HoSI (Pmmn, no. 59), nanosheet, 1 layer / rVV10 / E_vac − E_CBM: 6.14 eV
Zr2N2O (I4/mmm, no. 139), (100)-oriented surface, 10.0 Å film / DFT-LDA / E_vac − E_CBM: 2.80 eV